Formula  Symmetry  System  Method  Remark  Defect's deepest level by HSE06, from the nearer band edge [eV]  Dopant donor level below the conduction-band bottom, by HSE06 [eV]
Mg3N2  Ia-3  O on N's site  a hydrogen-like model (on r²SCAN's band mass)  a hydrogen-like estimate  0.03  0.03